First-principles data

We ran LAK ΔSCF on r²SCAN geometries on a Ta atom (bonded to 2 O at 2.07 to 2.11 Å, 4 N at 2.12 to 2.52 Å and 1 Ta at 2.78 Å; bonded to the added O; in the electrode's outer plane) at O on N's site (in the electrode's outer plane) in a stack of m-HfO2(001) between two TaN(001) contacts (remark: atoms' shifts narrowly missed their lab check; one small model of the interface; the stack has a lower, rebuilt form) and found that its Ta 4f chemical shift with respect to TaF5 vapour (solid's binding energy from the Fermi level, vapour's from the vacuum level) is -11.24 eV and its Ta 4f core-level shift relative to the mean binding energy inside the defect-free electrode is 0.63 eV.